Simulation summary

* Sr2LaCu2ZnSi3 in Cmcm: LDA mass per unit volume 5.15 g/cm^3, energy relative to competing phases 46 meV atom⁻¹, total DOS at the Fermi energy 0.33 per eV per atom
* TiO(NO3)2 in C2/c, (100) surface: r2SCAN+U+rVV10 specific surface energy 0.10 J/m²
* RuP in P-1: r2SCAN volume 13.5 A^3/atom
* CuInZr<sub>2</sub>S<sub>6</sub> in #11, (001) surface plane: r2SCAN+rVV10 specific surface energy 0.32 J/m²